Simulation summary

| formula | space group | method | formation enthalpy [eV per atom] |
|---|---|---|---|
| orthorhombic Sb2SrZn | Imm2 | DFT-r2SCAN | -0.7 |